Within hybrid DFT (HSE06), monoclinic CsAuTeSe₂ (C2/c) (remark: doubtful: it includes the strain energy of another functional's geometry) is found to have a formation enthalpy of -0.53 eV/atom.

tetragonal Ba₂MgS₂Br₂ (I4/mmm) was studied in WC, where its formation enthalpy equals -2.21 eV/atom.

Within RPA@r²SCAN, rhombohedral Ti₂Mo₃ (R3̄m) is found to have a formation enthalpy of -0.11 eV/atom.

Within MACE-MPA-0 (machine-learned potential), orthorhombic Ca₃Mn₂CoRu₃P₆ (F222) is found to have a formation enthalpy of -0.87 eV/atom.